Calculated properties

At the DFT (PBE) level, Li3Cr2Zn3 (space group P4mm) (+0.5% biaxial strain in the (001) plane) shows a strain normal to the (001) plane of -0.728 %.